Compound  System  Functional  Result
an isolated pair of neutral Ba and W atoms  lowest electronic state found, spin-unrestricted  scalar-relativistic r2SCAN  mean-square total spin ⟨S²⟩ at a distance of 1.5 Å 1.01; mean-square total spin ⟨S²⟩ at a distance of 1.6 Å 1.01; mean-square total spin ⟨S²⟩ at a distance of 1.8 Å 1.01; mean-square total spin ⟨S²⟩ at a distance of 2 Å 1.01; mean-square total spin ⟨S²⟩ at a distance of 2.2 Å 6.10; mean-square total spin ⟨S²⟩ at a distance of 2.4 Å 6.14
an isolated pair of neutral Ga and I atoms  lowest electronic state found, spin-unrestricted  scalar-relativistic r2SCAN  mean-square total spin ⟨S²⟩ at a distance of 0.3 Å 0.00; mean-square total spin ⟨S²⟩ at a distance of 0.35 Å 0.00; mean-square total spin ⟨S²⟩ at a distance of 0.4 Å 2.00; mean-square total spin ⟨S²⟩ at a distance of 0.45 Å 6.01; mean-square total spin ⟨S²⟩ at a distance of 0.5 Å 6.00; mean-square total spin ⟨S²⟩ at a distance of 0.6 Å 1.01
an isolated pair of neutral Ne and Al atoms  lowest electronic state found, spin-unrestricted  scalar-relativistic r2SCAN  mean-square total spin ⟨S²⟩ at a distance of 0.1 Å 3.75; mean-square total spin ⟨S²⟩ at a distance of 0.15 Å 0.75; mean-square total spin ⟨S²⟩ at a distance of 0.2 Å 0.76; mean-square total spin ⟨S²⟩ at a distance of 0.25 Å 0.77; mean-square total spin ⟨S²⟩ at a distance of 0.3 Å 0.77; mean-square total spin ⟨S²⟩ at a distance of 0.35 Å 0.77
neutral Na atom interacting with a neutral Cs atom in vacuum  spin treatment: unrestricted, state: lowest found  scalar-relativistic r2SCAN  mean-square total spin ⟨S²⟩ at a distance of 2 Å 0.00; mean-square total spin ⟨S²⟩ at a distance of 2.2 Å 0.00; mean-square total spin ⟨S²⟩ at a distance of 2.4 Å 0.00; mean-square total spin ⟨S²⟩ at a distance of 2.6 Å 0.00; mean-square total spin ⟨S²⟩ at a distance of 2.8 Å 0.00; mean-square total spin ⟨S²⟩ at a distance of 3 Å 0.00
neutral He atom interacting with a neutral Ta atom in vacuum  spin treatment: unrestricted, state: lowest found  scalar-relativistic r2SCAN  mean-square total spin ⟨S²⟩ at a distance of 0.1 Å 8.77; mean-square total spin ⟨S²⟩ at a distance of 0.125 Å 8.77; mean-square total spin ⟨S²⟩ at a distance of 0.15 Å 8.77; mean-square total spin ⟨S²⟩ at a distance of 0.2 Å 8.76; mean-square total spin ⟨S²⟩ at a distance of 0.25 Å 8.76; mean-square total spin ⟨S²⟩ at a distance of 0.3 Å 8.76
neutral Be atom interacting with a neutral Mo atom in vacuum  spin treatment: unrestricted, state: lowest found  scalar-relativistic r2SCAN  mean-square total spin ⟨S²⟩ at a distance of 0.1 Å 2.00; mean-square total spin ⟨S²⟩ at a distance of 0.125 Å 2.00; mean-square total spin ⟨S²⟩ at a distance of 0.15 Å 2.00; mean-square total spin ⟨S²⟩ at a distance of 0.2 Å 2.00; mean-square total spin ⟨S²⟩ at a distance of 0.25 Å 2.00; mean-square total spin ⟨S²⟩ at a distance of 0.3 Å 2.00
neutral Si atom interacting with a neutral Bi atom in vacuum  spin treatment: unrestricted, state: lowest found  scalar-relativistic r2SCAN  mean-square total spin ⟨S²⟩ at a distance of 1.2 Å 0.76; mean-square total spin ⟨S²⟩ at a distance of 1.3 Å 0.76; mean-square total spin ⟨S²⟩ at a distance of 1.4 Å 0.76; mean-square total spin ⟨S²⟩ at a distance of 1.5 Å 0.76; mean-square total spin ⟨S²⟩ at a distance of 1.6 Å 0.76; mean-square total spin ⟨S²⟩ at a distance of 1.8 Å 0.76
neutral B atom interacting with a neutral Cl atom in vacuum  spin treatment: unrestricted, state: lowest found  scalar-relativistic r2SCAN  mean-square total spin ⟨S²⟩ at a distance of 0.7 Å 2.01; mean-square total spin ⟨S²⟩ at a distance of 0.8 Å 0.00; mean-square total spin ⟨S²⟩ at a distance of 0.9 Å 0.00; mean-square total spin ⟨S²⟩ at a distance of 1 Å 0.00; mean-square total spin ⟨S²⟩ at a distance of 1.1 Å 0.00; mean-square total spin ⟨S²⟩ at a distance of 1.2 Å 0.00
neutral Re atom interacting with a neutral Bi atom in vacuum  spin treatment: unrestricted, state: lowest found  scalar-relativistic r2SCAN  mean-square total spin ⟨S²⟩ at a distance of 1.6 Å 2.02; mean-square total spin ⟨S²⟩ at a distance of 1.8 Å 1.01; mean-square total spin ⟨S²⟩ at a distance of 2 Å 2.17; mean-square total spin ⟨S²⟩ at a distance of 2.2 Å 2.44; mean-square total spin ⟨S²⟩ at a distance of 2.4 Å 2.89
neutral Al atom interacting with a neutral K atom in vacuum  spin treatment: unrestricted, state: lowest found  scalar-relativistic r2SCAN  mean-square total spin ⟨S²⟩ at a distance of 1.5 Å 2.05; mean-square total spin ⟨S²⟩ at a distance of 1.6 Å 2.05; mean-square total spin ⟨S²⟩ at a distance of 1.8 Å 2.05; mean-square total spin ⟨S²⟩ at a distance of 2 Å 2.05; mean-square total spin ⟨S²⟩ at a distance of 2.2 Å 2.04; mean-square total spin ⟨S²⟩ at a distance of 2.4 Å 2.03
neutral Hf atom interacting with a neutral Au atom in vacuum  spin treatment: unrestricted, state: lowest found  scalar-relativistic r2SCAN  mean-square total spin ⟨S²⟩ at a distance of 1.6 Å 1.53; mean-square total spin ⟨S²⟩ at a distance of 1.8 Å 0.84; mean-square total spin ⟨S²⟩ at a distance of 2 Å 0.93; mean-square total spin ⟨S²⟩ at a distance of 2.2 Å 1.02
neutral Mg atom interacting with a neutral Ti atom in vacuum  spin treatment: unrestricted, state: lowest found  scalar-relativistic r2SCAN  mean-square total spin ⟨S²⟩ at a distance of 1 Å 6.15; mean-square total spin ⟨S²⟩ at a distance of 1.1 Å 6.17; mean-square total spin ⟨S²⟩ at a distance of 1.2 Å 6.19; mean-square total spin ⟨S²⟩ at a distance of 1.3 Å 6.22; mean-square total spin ⟨S²⟩ at a distance of 1.4 Å 6.24; mean-square total spin ⟨S²⟩ at a distance of 1.5 Å 6.02